fluorinated monoclinic HfO2(001), with 7.6 bridging F per nm², surface Hf atom (bonded to 5 O and 2 F; 1.4 Å below the surface's top heavy atom; one of 4 alike) by r2SCAN ΔSCF on r2SCAN+rVV10 geometries (remark: its lab check passed, but had no case like this; one of several forms of this termination; the surface is metastable, as it has a lower form; less sure for a transition metal in a compound) → hafnium 4f7/2 core-electron binding energy shift (ΔCEBE) from the same level in the substrate 0.31 eV, initial-state contribution to the substrate-referenced hafnium 4f7/2 binding-energy shift 0.01 eV, final-state component of the Hf 4f7/2 CLS (referenced to the substrate line) 0.30 eV